Computed values

| Crystal | Case | Theory | Remark | Si 2p core-level shift relative to the same atom in the defect-free structure [eV] |
|---|---|---|---|---|
| SiO2 film on the Si(001) substrate in model 3 | Si atom (bonded to 3 Si at 2.30 to 2.42 Å; 2.5 Å from the defect's centre; 2.3 Å into the Si from the interface) at a Si vacancy with added 2 H (charge -1; spin moment 1 μB; 3.4 Å into the Si from the interface) in a stack | HSE06 ΔSCF | atoms' shifts narrowly missed their lab check; one small model of the interface; the mean of any spin-split line; the frozen core made Si's shifts 12% too large in test molecules | -1.04 |